Computed values

r2SCAN+rVV10 shifted to the HSE06 gap gives rhombohedral K3SbSe4 [R3c, rhombohedral] a static index of refraction (electronic only) of 2.19, an ε∞ of 4.79, a real refractive index (589 nm) of 2.36, an optical anisotropy Δn in the long-wavelength limit of 0.001, a double refraction for 589 nm light of 0.002 and a direct optical absorption onset E_onset at 1 μm⁻¹ of 2.81 eV.